a-InGaZnO4 (low density, 5.53 g/cc), In atom (bonded to 6 O; to 5 O without the defect; 2.54 Å from the defect) at interstitial H (charge -1; as a hydroxyl; nearest metals In at 2.5 Å, Ga at 2.6 Å, In at 2.8 Å, In at 2.8 Å and Zn at 2.9 Å) / HSE06 on r²SCAN geometries (remark: such values missed their lab check, which had only other elements; a learned potential made the glass; it may ionize in a larger cell; metals trap two of the electrons, and in HSE06 such forms are almost never as stable as charge +1) / ¹¹⁵In quadrupolar coupling constant C_Q: 236 MHz